DFT results

Mg5In6Al (Immm, orthorhombic) by r²SCAN -> product of resistivity and electron mean free path along the least favourable axis 10.9 ×10⁻¹⁶ Ω m²
SrCoZn11 (C2/m) by r²SCAN -> product of resistivity and electron mean free path along the least favourable axis 38.3 ×10⁻¹⁶ Ω m²
Mg3Ag2In (P4/mmm, tetragonal) by r²SCAN -> product of resistivity and electron mean free path along the least favourable axis 10.8 ×10⁻¹⁶ Ω m²
CeGdAs (I4/mmm, tetragonal) by r²SCAN -> product of resistivity and electron mean free path along the least favourable axis 90.0 ×10⁻¹⁶ Ω m², current spin polarization 32 %
YScSn (P4/nmm) by r²SCAN -> product of resistivity and electron mean free path along the least favourable axis 34.3 ×10⁻¹⁶ Ω m²
TmCu2Si2 (I4/mmm, tetragonal) by r²SCAN -> product of resistivity and electron mean free path along the least favourable axis 17.8 ×10⁻¹⁶ Ω m²
Ni7ZnSb2As2 (I4/mmm) by r²SCAN -> product of resistivity and electron mean free path along the least favourable axis 31.2 ×10⁻¹⁶ Ω m²
Ca2Rh3P2 (C2/m, monoclinic) by r²SCAN -> product of resistivity and electron mean free path along the least favourable axis 45.8 ×10⁻¹⁶ Ω m²
Sc4Ga2Al5 (P2/m) by r²SCAN -> product of resistivity and electron mean free path along the least favourable axis 22.6 ×10⁻¹⁶ Ω m²
ScPt2Au (I4/mmm) by r²SCAN -> product of resistivity and electron mean free path along the least favourable axis 16.9 ×10⁻¹⁶ Ω m²
Mg2AuZn (Cmcm, orthorhombic) by r²SCAN -> product of resistivity and electron mean free path along the least favourable axis 22.4 ×10⁻¹⁶ Ω m²
La2Co2Zn (C2/c, monoclinic) by r²SCAN -> product of resistivity and electron mean free path along the least favourable axis 39.5 ×10⁻¹⁶ Ω m²
CaY2Pd (Cmcm) by r²SCAN -> product of resistivity and electron mean free path along the least favourable axis 40.8 ×10⁻¹⁶ Ω m², current spin polarization -8 %
LaFe4B4 (P42/n) by r²SCAN -> product of resistivity and electron mean free path along the least favourable axis 51.0 ×10⁻¹⁶ Ω m²
LaPdPt2Ga2 (Cmmm) by r²SCAN -> product of resistivity and electron mean free path along the least favourable axis 24.3 ×10⁻¹⁶ Ω m²
Pd3Ag4Au2 (C2/m) by r²SCAN -> product of resistivity and electron mean free path along the least favourable axis 17.9 ×10⁻¹⁶ Ω m²
La2Pd2GeP (P-6m2, hexagonal) by r²SCAN -> product of resistivity and electron mean free path along the least favourable axis 66.9 ×10⁻¹⁶ Ω m²
MgRh2 (P63/mmc, hexagonal) by r²SCAN -> product of resistivity and electron mean free path along the least favourable axis 16.4 ×10⁻¹⁶ Ω m²
YSnTe3 (C2/m, monoclinic) by r²SCAN+rVV10 -> product of resistivity and electron mean free path along the least favourable axis 743 ×10⁻¹⁶ Ω m²
ScAuGaAl (Pmmm) by r²SCAN -> product of resistivity and electron mean free path along the least favourable axis 12.0 ×10⁻¹⁶ Ω m²
Mg7ZnIn12 (P-1, triclinic) by r²SCAN -> product of resistivity and electron mean free path along the least favourable axis 13.6 ×10⁻¹⁶ Ω m²
Ba3Rh2Sn3 (Cmcm, orthorhombic) by r²SCAN -> product of resistivity and electron mean free path along the least favourable axis 50.3 ×10⁻¹⁶ Ω m²
HfNiP (P-6m2, hexagonal) by r²SCAN -> product of resistivity and electron mean free path along the least favourable axis 12.1 ×10⁻¹⁶ Ω m²
V2Pt9Au (P4/mmm, tetragonal) by r²SCAN -> product of resistivity and electron mean free path along the least favourable axis 27.6 ×10⁻¹⁶ Ω m²